aqueous cleavage of the Si-O bond of Si(CH2Cl)(OH)2-OSiH3 (a cluster model of a low-k film or a silane's monolayer) by acid hydrolysis with H3O⁺, with 3 extra explicit water molecules and 1 M etchant, via an associative route
functional: LC-ωPBE-D3(BJ)/SMD//B3LYP-D4
remark: this method missed its lab check; probably too high, as the hydronium must stay beside the bond
relative Gibbs energy of the pre-reactive complex (25 °C, separated reactants as zero): 36.0 kJ/mol
relative Gibbs energy of the intermediate adduct (25 °C, separated reactants taken as zero): 89.6 kJ/mol
ΔG(separated reactants → TS2) for Si–O bond cleavage with transfer of hydrogen at 25 °C: 93.6 kJ/mol
Gibbs free energy change from the separated reactants to the product complex at 25 °C: 57.5 kJ/mol

Si-N bond breaking by HF(aq) in SiCN modeled as a Si(OH)3-NHSi(CH3)3 cluster, with 3 extra explicit water molecules and 1 M etchant, via an associative route
functional: ωB97M-V/C-PCM//B3LYP-D4
remark: this method missed its lab check
relative Gibbs energy of the pre-reactive complex (25 °C, separated reactants as zero): 18.7 kJ/mol
free energy of the Si–F bond-forming transition state TS1 relative to the isolated reactants at 25 °C: 27.2 kJ/mol
relative Gibbs energy of the intermediate adduct (25 °C, separated reactants taken as zero): -12.9 kJ/mol
Gibbs free energy change ΔG on going from the separated reactants to the second TS (Si–N scission) at 25 °C: -0.1 kJ/mol
Gibbs free energy change from the separated reactants to the product complex at 25 °C: -32.3 kJ/mol

rupture of the Si–N linkage of SiF3-N(SiH3)2, a molecular model of silicon nitride, by HF together with acetic acid in aqueous medium, extra explicit H2O: 3, etchant: 1 mol/L, preassociated, mechanism: associative
functional: r2SCAN-D4/SMD//B3LYP-D4
remark: this method missed its lab check
relative Gibbs energy of the pre-reactive complex (25 °C, separated reactants as zero): 22.5 kJ/mol
free energy of TS1 (Si–F formation with H transfer) relative to the isolated reactants at 25 °C: 26.4 kJ/mol
Gibbs energy change from the separated reactants to the first intermediate (adduct) at 25 °C: -6.2 kJ/mol
ΔG(separated reactants → TS2) at 25 °C (H transfer): 16.9 kJ/mol
Gibbs free energy of the second intermediate (adduct) relative to the separated reactants at 25 °C: 1.8 kJ/mol
ΔG(isolated reactants → TS3) at 25 °C with the Si-O bond forming in TS3: 12.1 kJ/mol

H3O⁺-mediated Si–O bond hydrolysis in Si(OH)2F–OSiH3 (SiO2 cluster model) in aqueous solution, with 2 extra explicit water molecules and 1 M etchant, via an associative route
functional: ωB97M-V/C-PCM//B3LYP-D4
remark: this method missed its lab check; probably too high, as the hydronium must stay beside the bond
relative Gibbs energy of the pre-reactive complex (25 °C, separated reactants as zero): 25.7 kJ/mol
free energy of TS1 (Si–O formation with H transfer) relative to the isolated reactants at 25 °C: 79.6 kJ/mol
Gibbs energy change from the separated reactants to the first intermediate (adduct) at 25 °C: 80.6 kJ/mol
Gibbs free energy of the second intermediate (adduct) relative to the separated reactants at 25 °C: 82.9 kJ/mol
Gibbs free energy of TS3 (Si-O bond cleavage) relative to the separated reactants at 25 °C: 82.3 kJ/mol
Gibbs free energy change from the separated reactants to the product complex at 25 °C: 54.0 kJ/mol

the aqueous cleavage of the Si-N bond of Si(NHSiH3)2(NH2)-NH2 (a cluster model of silicon nitride) by water (helped by H3PO4), 3 further explicit waters, etchant at 1 mol/L, associative path
functional: LC-ωPBE-D3(BJ)/SMD//B3LYP-D4
remark: this method missed its lab check
relative Gibbs energy of the pre-reactive complex (25 °C, separated reactants as zero): -7.6 kJ/mol
free energy of the Si–O bond-forming transition state TS1 relative to the isolated reactants at 25 °C: 11.2 kJ/mol
Gibbs energy change from the separated reactants to the first intermediate (adduct) at 25 °C: -37.2 kJ/mol
Gibbs energy ΔG at 25 °C of transition state 2 (2 hydrogen transfers) referenced to infinitely separated reactants: -24.6 kJ/mol
Gibbs free energy of the second intermediate (adduct) relative to the separated reactants at 25 °C: -61.1 kJ/mol
ΔG(isolated reactants → TS3) at 25 °C with the Si-O bond forming in TS3: -26.2 kJ/mol

aqueous cleavage of the Si-O bond of Si(OSi(OH)3)(OH)2-OSi(OH)3 (a cluster model of SiO2) by HF2⁻, with 3 extra explicit water molecules and 1 M etchant, via an associative route
functional: ωB97M-V/SMD//B3LYP-D4
remark: this method missed its lab check
relative Gibbs energy of the pre-reactive complex (25 °C, separated reactants as zero): -13.3 kJ/mol
free energy of TS1 (Si–F formation with H transfer) relative to the isolated reactants at 25 °C: 29.3 kJ/mol
Gibbs energy change from the separated reactants to the first intermediate (adduct) at 25 °C: 18.6 kJ/mol
Gibbs free energy of the second intermediate (adduct) relative to the separated reactants at 25 °C: 20.7 kJ/mol
Gibbs free energy of TS3 (Si-O bond cleavage) relative to the separated reactants at 25 °C: 25.4 kJ/mol
Gibbs free energy change from the separated reactants to the product complex at 25 °C: -7.8 kJ/mol

Si-O bond breaking (Ga silicate cluster: Si(OH)3-OGa(OH)2(H2O), etchant: HF, solvent: water), with 3 extra explicit water molecules and 1 M etchant, via an associative route
functional: LC-ωPBE-D3(BJ)/SMD//B3LYP-D4
remark: this method missed its lab check; includes the metal's uptake of water; the metal may hold too few waters; forms with a further bridge, which can be much lower, were left out
relative Gibbs energy of the pre-reactive complex (25 °C, separated reactants as zero): -9.4 kJ/mol
free energy of the Si–F bond-forming transition state TS1 relative to the isolated reactants at 25 °C: 34.7 kJ/mol
Gibbs energy change from the separated reactants to the first intermediate (adduct) at 25 °C: 30.8 kJ/mol
Gibbs energy ΔG at 25 °C of transition state 2 (2 hydrogen transfers) referenced to infinitely separated reactants: 41.4 kJ/mol
Gibbs free energy of the second intermediate (adduct) relative to the separated reactants at 25 °C: 3.6 kJ/mol
Gibbs free energy of TS3 (Si-O bond cleavage) relative to the separated reactants at 25 °C: 24.2 kJ/mol

the aqueous oxidation of the Ge-Si bond of Ge(SiH3)(OH)2-SiH3 (a cluster model of SiGe) by Br2, 3 further explicit waters, etchant at 1 mol/L, one-step oxidation
functional: ωB97M-V/SMD//B3LYP-D4
remark: this method missed its lab check
relative Gibbs energy of the pre-reactive complex (25 °C, separated reactants as zero): 24.2 kJ/mol
ΔGTS vs. isolated reactants (Ge–Br + Si–Br formation, Ge–Si + Br–Br scission, T = 25 °C): 89.2 kJ/mol
Gibbs free energy change from the separated reactants to the product complex at 25 °C: -286.0 kJ/mol